| Crystal | Symmetry | Case | Theory | Remark | Result |
|---|---|---|---|---|---|
| TiIrRhCd | F-43m | - | PET-OMat-S (machine-learned potential) | - | volume 15.8 Å³ per atom |
| Ag4SnSb | C2/m | - | PET-OMAD-S (machine-learned potential) | without LO-TO splitting | top optical phonon 170 cm⁻¹ |
| Cs2LiSb | F-43m | - | optB88-vdW | without LO-TO splitting | top optical phonon 152 cm⁻¹ |
| BaSrAgBi | F-43m | - | GW (G0W0 from r²SCAN) | - | calculated band gap 0.42 eV |
| Hf2GeAs3 | P-4m2 | - | BEEF-vdW | - | energy of formation -0.65 eV per atom |
| NaGaSTe | Cc | fixed AgGaSTe cell | OFR2 | - | calculated band gap 2.06 eV |
| Cr8Al3C | P422 | - | rSCAN | - | density of states within about 0.4 eV of the Fermi level 0.857 states/eV per atom |
| CuSbN2 | I-42d | - | DFT (PBEsol) | metallic, and in good metals electrons carry most of the heat; the lattice part leaves out scattering by electrons, so may be too high | lowest optical phonon at the zone centre (negative if imaginary) 74.39 cm⁻¹; mean lattice thermal conductivity at 300 K 5.225 W/(m K); lattice thermal conductivity across the c axis at 300 K 4.827 W/(m K); lattice thermal conductivity along the c axis at 300 K 6.021 W/(m K); mean lattice thermal conductivity at 300 K with a single isotope of each element 5.243 W/(m K) |